MACE-MPA-0 (machine-learned potential) run on TaAg3S3Te [R3m] finished: volume = 30.6 Å3/atom
DFT-HSE06 run on Al3CuP2Te2 [P-4m2] finished: volume = 23.8 Å3/atom